{"formula": "gaseous MoCl3(PMe3)2", "case": "name: trichlorobis(trimethylphosphine)molybdenum", "xc": "G0W0@ωB97X-D3(BJ)//ωB97X-D3(BJ)", "remark": "not checked against measurements", "binding energy of occupied level 19 (counted from the highest, with levels of like energy grouped) [eV]": 12.8, "binding energy of occupied level 20 (counted from the highest, with levels of like energy grouped) [eV]": 14.3, "binding energy of occupied level 21 (counted from the highest, with levels of like energy grouped) [eV]": 14.8, "binding energy of occupied level 22 (counted from the highest, with levels of like energy grouped) [eV]": 15.4, "binding energy of occupied level 23 (counted from the highest, with levels of like energy grouped) [eV]": 15.8, "binding energy of occupied level 24 (counted from the highest, with levels of like energy grouped) [eV]": 16.2}
{"formula": "gaseous SiH2(NiPr2)", "case": "name: (diisopropylamido)dihydridosilicon", "xc": "G0W0@ωB97X-D3(BJ)//ωB97X-D3(BJ)", "remark": "not checked against measurements", "binding energy of occupied level 19 (counted from the highest, with levels of like energy grouped) [eV]": 20.1, "binding energy of occupied level 20 (counted from the highest, with levels of like energy grouped) [eV]": 22.5, "binding energy of occupied level 21 (counted from the highest, with levels of like energy grouped) [eV]": 23.5, "binding energy of occupied level 22 (counted from the highest, with levels of like energy grouped) [eV]": 25.1, "binding energy of occupied level 23 (counted from the highest, with levels of like energy grouped) [eV]": 27.9}
{"formula": "gaseous Mo(NtBu)H", "case": "name: (tert-butylimido)hydridomolybdenum", "xc": "G0W0@ωB97X-D3(BJ)//ωB97X-D3(BJ)", "remark": "not checked against measurements", "binding energy of occupied level 19 (counted from the highest, with levels of like energy grouped) [eV]": 26.7}
{"formula": "gaseous Mo(EtCp)(CO)", "case": "name: carbonyl(ethylcyclopentadienyl)molybdenum", "xc": "G0W0@ωB97X-D3(BJ)//ωB97X-D3(BJ)", "remark": "not checked against measurements", "binding energy of occupied level 19 (counted from the highest, with levels of like energy grouped) [eV]": 18.1, "binding energy of occupied level 20 (counted from the highest, with levels of like energy grouped) [eV]": 20.3, "binding energy of occupied level 21 (counted from the highest, with levels of like energy grouped) [eV]": 22.5, "binding energy of occupied level 22 (counted from the highest, with levels of like energy grouped) [eV]": 24.6, "binding energy of occupied level 23 (counted from the highest, with levels of like energy grouped) [eV]": 26.9, "binding energy of occupied level 24 (counted from the highest, with levels of like energy grouped) [eV]": 32.2}
{"formula": "gaseous Rh(Me-amd)(CO)", "case": "name: carbonyl(N,N'-dimethylacetamidinato)rhodium", "xc": "G0W0@ωB97X-D3(BJ)//ωB97X-D3(BJ)", "remark": "not checked against measurements", "binding energy of occupied level 19 (counted from the highest, with levels of like energy grouped) [eV]": 23.1, "binding energy of occupied level 20 (counted from the highest, with levels of like energy grouped) [eV]": 23.9, "binding energy of occupied level 21 (counted from the highest, with levels of like energy grouped) [eV]": 26.7, "binding energy of occupied level 22 (counted from the highest, with levels of like energy grouped) [eV]": 29.3, "binding energy of occupied level 23 (counted from the highest, with levels of like energy grouped) [eV]": 33.8}
{"formula": "gaseous LaCl2(NEtMe)", "case": "name: dichloro(ethylmethylamido)lanthanum", "xc": "G0W0@ωB97X-D3(BJ)//ωB97X-D3(BJ)", "remark": "not checked against measurements", "binding energy of occupied level 19 (counted from the highest, with levels of like energy grouped) [eV]": 25.8, "binding energy of occupied level 20 (counted from the highest, with levels of like energy grouped) [eV]": 26.4, "binding energy of occupied level 21 (counted from the highest, with levels of like energy grouped) [eV]": 26.7, "binding energy of occupied level 22 (counted from the highest, with levels of like energy grouped) [eV]": 27.9}
{"formula": "gaseous CoCl2(tmeda)", "case": "name: dichloro(tetramethylethylenediamine)cobalt", "xc": "G0W0@ωB97X-D3(BJ)//ωB97X-D3(BJ)", "remark": "not checked against measurements", "binding energy of occupied level 19 (counted from the highest, with levels of like energy grouped) [eV]": 13.0, "binding energy of occupied level 20 (counted from the highest, with levels of like energy grouped) [eV]": 13.2, "binding energy of occupied level 21 (counted from the highest, with levels of like energy grouped) [eV]": 13.3, "binding energy of occupied level 22 (counted from the highest, with levels of like energy grouped) [eV]": 13.4, "binding energy of occupied level 23 (counted from the highest, with levels of like energy grouped) [eV]": 13.7, "binding energy of occupied level 24 (counted from the highest, with levels of like energy grouped) [eV]": 13.8}
{"formula": "gaseous Ir(chd)", "case": "name: (1,3-cyclohexadiene)iridium", "xc": "G0W0@ωB97X-D3(BJ)//ωB97X-D3(BJ)", "remark": "not checked against measurements", "binding energy of occupied level 19 (counted from the highest, with levels of like energy grouped) [eV]": 19.9, "binding energy of occupied level 20 (counted from the highest, with levels of like energy grouped) [eV]": 23.4, "binding energy of occupied level 21 (counted from the highest, with levels of like energy grouped) [eV]": 24.0, "binding energy of occupied level 22 (counted from the highest, with levels of like energy grouped) [eV]": 26.5}